Relaxed structures from a DFT study of interstitial Ge at the 90° Shockley partial in Si (Fd-3m)

They can include metastable forms and reference structures, such as a clean host or a free molecule. Learned potentials proposed many of the starting structures, and made any amorphous part.

The defect in the dipole's cell (GeSi576, charge -2), relaxed in r2SCAN:
577
Lattice="18.8602 -18.9094 0.0129 21.0645 18.9094 -0.0214 0 0 15.3992" pbc="T T T"
Si 19.65 -16.149 0.013
Si 21.836 -15.352 0.016
Si 21.739 -12.997 0.011
Si 17.312 -12.187 0.006
Si 23.921 -12.172 0.012
Si 17.271 -9.822 0.007
Si 23.886 -9.836 0.009
Si 19.493 -9.044 0.009
Si 19.517 -6.684 0.012
Si 26.088 -6.734 0.003
Si 28.295 -6.002 0.023
Si 8.256 -5.89 0.004
Si 15.067 -5.888 0.003
Si 21.741 -5.897 0.012
Si 28.332 -3.689 0.024
Si 34.755 -3.567 0.02
Si 15.16 -3.525 0.004
Si 21.847 -3.539 0.017
Si 3.678 -2.762 0.018
Si 17.432 -2.751 0.008
Si 24.075 -2.743 0.016
Si 17.728 -0.403 0.016
Si 24.422 -0.397 -0.003
Si 1.097 0.398 0.032
Si 19.965 0.399 0.003
Si 20.26 2.749 0.008
Si 27.076 2.658 -0.003
Si 7.345 2.789 0.001
Si 13.744 2.896 0.019
Si 22.514 3.533 0.008
Si 15.952 3.611 0.01
Si 29.394 5.803 -0.004
Si 16.017 5.946 0.012
Si 22.631 5.893 0.006
Si 18.228 6.717 0.006
Si 24.883 6.659 0.01
Si 24.901 9.029 0
Si 11.641 9.071 -0.006
Si 18.245 9.065 0.008
Si 27.137 9.812 0.006
Si 13.838 9.859 0.03
Si 20.456 9.852 0
Si 20.416 12.209 -0.001
Si 27.102 12.19 -0.007
Si 15.989 12.993 0.009
Si 22.629 12.991 -0.006
Si 22.533 15.351 -0.006
Si 18.074 16.156 -0.001
Si 30.476 -2.831 0.061
Si 3.358 -0.401 0.081
Si 7.631 0.426 0.07
Si 13.796 12.202 0.061
Si 13.34 0.616 0.265
Si 11.13 0.618 1.258
Si 31.231 0.428 1.666
Si 11.712 -3.427 1.805
Si 30.754 2.734 1.808
Si 10.579 2.87 1.762
Si 16.337 -16.13 1.93
Si 18.537 -15.34 1.939
Si 18.43 -12.983 1.934
Si 25.03 -12.959 1.923
Si 13.968 -12.167 1.93
Si 20.634 -12.199 1.935
Si 13.931 -9.8 1.923
Si 20.593 -9.845 1.933
Si 27.188 -9.814 1.91
Si 9.43 -9.053 1.934
Si 22.797 -9.052 1.936
Si 29.409 -9.084 1.933
Si 16.159 -9.023 1.935
Si 29.392 -6.763 1.942
Si 16.176 -6.659 1.94
Si 22.815 -6.705 1.938
Si 9.431 -6.648 1.923
Si 18.416 -5.891 1.939
Si 25.025 -5.932 1.933
Si 11.681 -5.826 1.865
Si 25.108 -3.587 1.937
Si 4.832 -3.543 1.946
Si 18.511 -3.532 1.944
Si 33.664 -2.765 1.949
Si 14.047 -2.7 1.909
Si 20.755 -2.747 1.937
Si 21.011 -0.395 1.935
Si 33.401 -0.411 1.892
Si 23.27 0.382 1.899
Si 37.721 0.417 1.914
Si 23.62 2.725 1.921
Si 4.083 2.759 1.932
Si 16.966 2.758 1.938
Si 19.193 3.549 1.935
Si 25.92 3.464 1.913
Si 6.234 3.608 1.905
Si 32.936 3.6 1.882
Si 12.713 3.733 1.923
Si 26.019 5.842 1.919
Si 19.301 5.905 1.93
Si 32.816 5.947 1.92
Si 12.737 6.041 1.931
Si 14.95 6.75 1.933
Si 21.529 6.694 1.926
Si 8.347 6.772 1.864
Si 28.275 8.984 1.92
Si 14.948 9.079 1.94
Si 21.558 9.055 1.925
Si 23.786 9.836 1.921
Si 17.147 9.863 1.928
Si 17.103 12.209 1.926
Si 23.755 12.202 1.921
Si 19.3 13 1.922
Si 25.98 12.998 1.919
Si 19.199 15.354 1.916
Si 21.391 16.145 1.915
Si 21.087 18.507 1.921
Si 31.556 -5.894 2.002
Si 27.326 -2.854 1.956
Si 7.054 -2.711 1.954
Si 27.615 -0.523 1.96
Si 14.52 -0.372 2.009
Si 4.487 0.412 2.001
Si 16.735 0.404 1.963
Si 28.296 6.58 1.961
Si 31.481 -3.533 2.051
Si 6.797 -0.343 2.107
Si 29.452 0.438 3.087
Si 11.23 -0.343 3.463
Si 9.472 3.686 3.697
Si 26.081 -9.081 3.844
Si 12.778 -9.019 3.84
Si 12.792 -6.625 3.822
Si 10.652 -2.65 3.752
Si 36.673 -0.388 3.843
Si 26.443 0.3 3.823
Si 1.107 0.403 3.848
Si 34.432 0.419 3.808
Si 13.686 2.784 3.828
Si 34.046 2.771 3.826
Si 29.376 2.922 3.765
Si 22.523 3.536 3.843
Si 36.259 3.568 3.839
Si 22.638 5.9 3.845
Si 9.455 6.01 3.766
Si 31.592 6.64 3.834
Si 24.891 6.666 3.833
Si 18.234 9.048 3.847
Si 24.917 9.044 3.838
Si 20.446 9.84 3.848
Si 27.16 9.837 3.834
Si 20.408 12.197 3.844
Si 27.147 12.233 3.836
Si 22.618 12.982 3.842
Si 22.515 15.34 3.839
Si 18.097 16.157 3.843
Si 19.656 -16.146 3.866
Si 21.84 -15.345 3.868
Si 15.093 -12.978 3.854
Si 21.737 -12.996 3.861
Si 17.31 -12.196 3.862
Si 23.928 -12.2 3.858
Si 10.556 -9.877 3.853
Si 23.883 -9.86 3.858
Si 17.269 -9.834 3.858
Si 19.49 -9.056 3.86
Si 26.071 -6.759 3.859
Si 19.51 -6.699 3.86
Si 28.286 -6.061 3.87
Si 15.05 -5.861 3.863
Si 21.729 -5.913 3.862
Si 8.319 -5.812 3.857
Si 28.274 -3.762 3.892
Si 21.82 -3.56 3.859
Si 34.787 -3.572 3.854
Si 15.119 -3.487 3.872
Si 8.306 -3.396 3.851
Si 3.653 -2.771 3.861
Si 24.041 -2.787 3.859
Si 17.408 -2.737 3.871
Si 3.338 -0.408 3.868
Si 17.697 -0.388 3.93
Si 24.234 -0.436 3.856
Si 13.425 0.427 3.902
Si 19.957 0.401 3.884
Si 26.964 2.628 3.86
Si 20.268 2.751 3.858
Si 7.301 2.891 3.856
Si 15.901 3.558 3.857
Si 29.405 5.635 3.856
Si 15.994 5.911 3.855
Si 18.21 6.695 3.852
Si 11.647 6.776 3.854
Si 11.64 9.095 3.861
Si 13.849 9.849 3.86
Si 13.819 12.181 3.873
Si 16.004 12.989 3.851
Si 30.409 -2.912 4.087
Si 7.709 0.601 4.123
Si 29.754 -0.823 4.947
Si 9.91 0.608 5.126
Si 10.45 2.852 5.629
Si 11.701 -3.437 5.739
Si 27.513 -0.676 5.671
Si 33.436 -0.441 5.729
Si 32.776 5.882 5.749
Si 28.27 6.614 5.714
Si 8.36 6.745 5.717
Si 16.33 -16.142 5.79
Si 18.532 -15.351 5.795
Si 18.426 -12.994 5.79
Si 25.027 -12.948 5.797
Si 13.937 -12.208 5.774
Si 20.63 -12.21 5.79
Si 20.583 -9.858 5.788
Si 13.911 -9.831 5.762
Si 27.193 -9.833 5.764
Si 9.425 -9.057 5.772
Si 22.786 -9.074 5.784
Si 29.399 -9.072 5.799
Si 16.145 -9.048 5.779
Si 29.395 -6.754 5.81
Si 9.427 -6.656 5.779
Si 16.17 -6.681 5.778
Si 22.79 -6.733 5.79
Si 24.995 -5.978 5.788
Si 31.611 -6.036 5.849
Si 18.411 -5.906 5.784
Si 11.673 -5.834 5.759
Si 25.018 -3.654 5.801
Si 4.816 -3.561 5.775
Si 18.512 -3.548 5.785
Si 27.214 -2.962 5.804
Si 20.757 -2.755 5.787
Si 33.701 -2.802 5.785
Si 7.024 -2.714 5.767
Si 14.007 -2.694 5.82
Si 21.016 -0.402 5.801
Si 4.325 0.404 5.819
Si 23.241 0.398 5.785
Si 37.765 0.412 5.755
Si 30.64 2.601 5.808
Si 23.592 2.743 5.778
Si 4.087 2.769 5.781
Si 16.95 2.753 5.786
Si 19.186 3.543 5.779
Si 25.871 3.512 5.754
Si 32.847 3.508 5.756
Si 6.242 3.627 5.8
Si 12.662 3.586 5.756
Si 12.708 5.931 5.763
Si 19.297 5.903 5.776
Si 25.998 5.878 5.762
Si 14.917 6.707 5.777
Si 21.529 6.686 5.77
Si 14.933 9.05 5.782
Si 21.556 9.047 5.77
Si 28.262 9.005 5.758
Si 17.141 9.832 5.771
Si 23.786 9.824 5.764
Si 17.109 12.177 5.764
Si 23.749 12.19 5.763
Si 19.302 12.989 5.77
Si 25.972 12.983 5.759
Si 19.209 15.345 5.765
Si 21.402 16.143 5.769
Si 21.147 18.512 5.77
Si 31.588 -3.729 5.9
Si 6.531 -0.378 5.879
Si 16.571 0.412 5.854
Si 14.253 -0.332 5.951
Si 31.265 0.338 6.231
Si 9.812 -0.374 7.31
Si 10.401 -2.683 7.595
Si 26.619 0.325 7.605
Si 34.505 0.354 7.639
Si 29.324 3.412 7.649
Si 9.468 3.674 7.588
Si 9.445 5.995 7.643
Si 19.663 -16.148 7.719
Si 21.846 -15.347 7.72
Si 15.072 -12.998 7.703
Si 21.748 -12.991 7.714
Si 17.294 -12.204 7.712
Si 23.931 -12.163 7.714
Si 10.542 -9.875 7.7
Si 17.258 -9.839 7.71
Si 23.899 -9.822 7.712
Si 12.777 -9.057 7.689
Si 19.481 -9.055 7.712
Si 26.106 -9.043 7.691
Si 12.805 -6.67 7.67
Si 19.504 -6.695 7.715
Si 26.12 -6.706 7.708
Si 8.253 -5.889 7.701
Si 15.059 -5.896 7.704
Si 21.727 -5.909 7.715
Si 28.336 -5.943 7.73
Si 28.374 -3.601 7.738
Si 34.807 -3.632 7.688
Si 8.179 -3.515 7.695
Si 15.156 -3.529 7.706
Si 21.816 -3.55 7.722
Si 3.68 -2.766 7.717
Si 17.426 -2.753 7.711
Si 24.041 -2.765 7.719
Si 17.72 -0.402 7.723
Si 24.342 -0.414 7.672
Si 36.728 -0.408 7.676
Si 1.124 0.4 7.745
Si 19.955 0.401 7.714
Si 26.996 2.678 7.651
Si 34.014 2.7 7.686
Si 7.345 2.787 7.7
Si 20.253 2.752 7.711
Si 13.745 2.895 7.718
Si 22.506 3.538 7.706
Si 36.227 3.546 7.694
Si 15.953 3.612 7.708
Si 29.353 5.811 7.662
Si 16.017 5.949 7.705
Si 22.625 5.897 7.699
Si 31.603 6.63 7.676
Si 11.649 6.737 7.685
Si 18.229 6.718 7.703
Si 24.878 6.663 7.69
Si 24.896 9.032 7.695
Si 11.645 9.057 7.694
Si 18.245 9.066 7.702
Si 13.857 9.804 7.726
Si 20.458 9.847 7.697
Si 27.134 9.812 7.683
Si 20.419 12.203 7.696
Si 27.099 12.19 7.689
Si 16.019 12.942 7.693
Si 22.631 12.987 7.693
Si 22.535 15.346 7.693
Si 18.105 16.135 7.692
Si 30.6 -2.874 7.84
Si 3.374 -0.403 7.787
Si 7.629 0.424 7.771
Si 13.836 12.127 7.756
Si 13.341 0.615 7.965
Si 31.182 -0.639 8.365
Si 11.13 0.617 8.956
Si 33.351 -0.609 9.429
Si 11.711 -3.426 9.504
Si 10.58 2.867 9.462
Si 16.337 -16.145 9.628
Si 18.537 -15.344 9.636
Si 18.43 -12.987 9.632
Si 25.031 -12.962 9.624
Si 13.895 -12.26 9.626
Si 20.636 -12.198 9.634
Si 13.888 -9.866 9.621
Si 20.597 -9.842 9.632
Si 27.187 -9.824 9.612
Si 16.127 -9.064 9.635
Si 29.404 -9.102 9.63
Si 9.427 -9.046 9.626
Si 22.803 -9.043 9.636
Si 29.394 -6.784 9.64
Si 16.156 -6.687 9.64
Si 22.824 -6.693 9.636
Si 9.429 -6.642 9.621
Si 18.4 -5.907 9.641
Si 25.038 -5.912 9.631
Si 11.679 -5.825 9.564
Si 25.12 -3.561 9.636
Si 4.829 -3.545 9.647
Si 18.499 -3.543 9.648
Si 33.747 -2.907 9.636
Si 20.745 -2.751 9.646
Si 14.046 -2.699 9.61
Si 21.015 -0.397 9.64
Si 27.533 -0.437 9.586
Si 23.281 0.389 9.615
Si 37.733 0.404 9.615
Si 30.363 2.644 9.64
Si 23.614 2.737 9.623
Si 4.09 2.757 9.633
Si 16.965 2.764 9.641
Si 32.73 3.371 9.599
Si 25.913 3.477 9.614
Si 6.238 3.605 9.605
Si 19.193 3.552 9.641
Si 12.713 3.729 9.623
Si 32.718 5.791 9.599
Si 19.3 5.91 9.632
Si 25.991 5.856 9.614
Si 12.74 6.034 9.632
Si 28.254 6.622 9.613
Si 14.956 6.734 9.638
Si 21.531 6.693 9.628
Si 8.347 6.765 9.565
Si 28.263 9.02 9.612
Si 14.959 9.057 9.649
Si 21.556 9.054 9.627
Si 23.786 9.834 9.622
Si 17.154 9.851 9.632
Si 17.114 12.194 9.633
Si 23.753 12.201 9.623
Si 19.308 12.988 9.625
Si 25.977 12.998 9.618
Si 19.208 15.339 9.62
Si 21.396 16.139 9.617
Si 21.098 18.501 9.624
Si 31.595 -6.041 9.707
Si 27.337 -2.796 9.657
Si 7.052 -2.711 9.654
Si 14.519 -0.371 9.712
Si 4.492 0.41 9.709
Si 16.733 0.408 9.669
Si 31.579 -3.726 9.759
Si 6.799 -0.344 9.811
Si 29.734 0.343 9.843
Si 11.228 -0.342 11.163
Si 34.311 0.34 11.418
Si 9.473 3.682 11.398
Si 15.073 -13.008 11.544
Si 10.546 -9.872 11.547
Si 26.087 -9.068 11.541
Si 12.773 -9.03 11.537
Si 12.786 -6.631 11.519
Si 10.65 -2.649 11.452
Si 36.604 -0.407 11.49
Si 34.003 2.707 11.5
Si 13.685 2.785 11.53
Si 36.224 3.535 11.516
Si 9.455 6.005 11.466
Si 31.611 6.635 11.532
Si 24.89 6.666 11.547
Si 24.914 9.045 11.544
Si 27.154 9.846 11.54
Si 27.143 12.24 11.538
Si 22.617 12.981 11.547
Si 22.512 15.338 11.545
Si 18.102 16.148 11.544
Si 19.664 -16.147 11.559
Si 21.846 -15.344 11.564
Si 21.742 -12.993 11.559
Si 17.295 -12.21 11.553
Si 23.931 -12.194 11.557
Si 23.89 -9.851 11.556
Si 17.263 -9.845 11.554
Si 19.487 -9.057 11.556
Si 19.515 -6.697 11.558
Si 26.084 -6.74 11.556
Si 28.296 -6.036 11.556
Si 15.045 -5.868 11.562
Si 21.738 -5.901 11.559
Si 8.317 -5.809 11.556
Si 28.317 -3.727 11.567
Si 34.807 -3.607 11.593
Si 15.115 -3.491 11.572
Si 21.84 -3.545 11.56
Si 8.304 -3.394 11.551
Si 3.65 -2.772 11.564
Si 24.066 -2.754 11.56
Si 17.405 -2.74 11.574
Si 3.334 -0.411 11.573
Si 17.703 -0.389 11.631
Si 24.311 -0.4 11.558
Si 26.554 0.335 11.558
Si 1.101 0.401 11.555
Si 13.422 0.428 11.603
Si 19.97 0.4 11.592
Si 26.991 2.678 11.57
Si 20.274 2.751 11.563
Si 7.302 2.889 11.557
Si 29.322 3.437 11.591
Si 22.533 3.535 11.558
Si 15.9 3.559 11.563
Si 29.354 5.828 11.569
Si 15.996 5.911 11.567
Si 22.636 5.899 11.551
Si 18.211 6.698 11.559
Si 11.647 6.768 11.552
Si 11.641 9.085 11.559
Si 18.233 9.051 11.56
Si 13.858 9.813 11.576
Si 20.446 9.839 11.555
Si 13.836 12.132 11.606
Si 20.406 12.197 11.555
Si 16.013 12.961 11.568
Si 30.464 -2.884 11.657
Si 7.71 0.599 11.826
Si 29.902 -0.618 11.959
Si 9.91 0.609 12.828
Si 27.802 -0.591 13.341
Si 10.45 2.852 13.331
Si 11.701 -3.434 13.436
Si 33.422 -0.419 13.429
Si 37.693 0.401 13.432
Si 30.655 2.689 13.447
Si 32.875 3.529 13.442
Si 8.359 6.746 13.414
Si 16.331 -16.143 13.463
Si 18.533 -15.351 13.478
Si 18.426 -12.991 13.481
Si 25.026 -12.948 13.495
Si 13.952 -12.195 13.468
Si 20.632 -12.203 13.483
Si 13.919 -9.822 13.46
Si 20.592 -9.847 13.483
Si 27.192 -9.832 13.46
Si 22.797 -9.054 13.48
Si 29.399 -9.071 13.489
Si 9.431 -9.048 13.476
Si 16.153 -9.041 13.476
Si 29.386 -6.753 13.498
Si 16.177 -6.675 13.476
Si 22.815 -6.705 13.484
Si 9.429 -6.649 13.477
Si 31.587 -5.989 13.524
Si 18.42 -5.9 13.481
Si 25.023 -5.927 13.48
Si 11.675 -5.83 13.457
Si 4.815 -3.56 13.477
Si 25.093 -3.584 13.489
Si 18.524 -3.542 13.483
Si 27.309 -2.878 13.484
Si 33.671 -2.782 13.486
Si 7.023 -2.714 13.468
Si 14.006 -2.692 13.519
Si 20.773 -2.748 13.488
Si 21.057 -0.398 13.5
Si 4.324 0.404 13.52
Si 23.298 0.394 13.501
Si 31.243 0.391 13.475
Si 23.621 2.742 13.49
Si 4.086 2.769 13.48
Si 16.952 2.752 13.488
Si 19.187 3.543 13.481
Si 25.913 3.495 13.502
Si 6.241 3.627 13.499
Si 12.661 3.588 13.458
Si 12.707 5.933 13.466
Si 19.299 5.903 13.481
Si 25.993 5.868 13.482
Si 32.796 5.897 13.453
Si 28.25 6.649 13.491
Si 14.917 6.708 13.49
Si 21.531 6.685 13.478
Si 21.557 9.047 13.476
Si 28.262 9.037 13.472
Si 14.931 9.051 13.508
Si 17.137 9.838 13.487
Si 23.786 9.824 13.472
Si 17.101 12.186 13.494
Si 23.749 12.191 13.467
Si 19.295 12.996 13.478
Si 25.971 12.985 13.464
Si 19.198 15.354 13.479
Si 21.393 16.146 13.473
Si 21.099 18.511 13.459
Si 31.539 -3.669 13.566
Si 6.53 -0.379 13.581
Si 14.253 -0.331 13.65
Si 16.573 0.411 13.553
Si 9.813 -0.374 15.011
Si 10.402 -2.683 15.296
Ge 30.014 -0.489 15.27
Si 26.759 0.297 15.32
Si 9.467 3.678 15.288
Si 9.445 6.001 15.342
Si 15.095 -12.969 15.4
Si 10.555 -9.857 15.402
Si 26.088 -9.062 15.386
Si 12.791 -9.04 15.388
Si 12.812 -6.66 15.368
Si 8.181 -3.516 15.395
Si 36.674 -0.388 15.384
Si 34.449 0.414 15.363
Si 34.072 2.771 15.365
Si 29.419 3.405 15.363
Si 36.274 3.576 15.369
Si 11.648 6.748 15.384
Si 31.634 6.657 15.384
